{"formula": "HgBeS2", "sg": "#122", "case": "(1 1 0) face, d_slab = 5.8 Å", "xc": "DFT-r2SCAN", "E_surf [J m⁻²]": 0.42}
{"formula": "Ti2W3C2N3", "sg": "P3m1", "case": "neutral N vacancy (site 3 of 3), 40-atom cell", "xc": "DFT-r2SCAN", "remark": "doubtful", "cell spin magnetic moment [μ_B]": 5.214}
{"formula": "CdMgGe2P4", "sg": "#82", "xc": "DFT-r2SCAN", "length of lattice vector a [Å]": 5.762, "c lattice constant [Å]": 10.72}
{"formula": "NiIrSi4", "sg": "#166", "case": "(11-20) face, d_slab = 3.9 Å", "xc": "rev-vdW-DF2", "WF [eV]": 4.89}
{"formula": "Cr2W6V3", "sg": "#12", "case": "(1 1 0) face, d_slab = 8.5 Å", "xc": "DFT-r2SCAN", "WF [eV]": 4.63}
{"formula": "NaHSe (sodium hydrogen selenide)", "sg": "#40", "case": "neutral sodium monovacancy (V_Na), 24 atoms/cell", "xc": "DFT-HSE06", "calculated largest gap near E_F [eV]": 3.109, "calculated energy gap between occupied and unoccupied states [eV]": 0.000, "cell spin magnetic moment [μ_B]": 1, "maximum spin magnetic moment on a single atom [μ_B]": 0.165}
{"formula": "Cd2Cs2Br5Cl", "sg": "#139", "xc": "DFT-r2SCAN", "electron effective mass m* [m₀]": 0.20}
{"formula": "IrFe3Sc2", "sg": "#166", "case": "manganese incorporated on the iron sublattice (Mn_Fe), sublattice concentration 1/12", "xc": "DFT-HSE06", "remark": "doubtful: it includes the strain energy of another functional's geometry", "substitution energy [eV]": 0.91}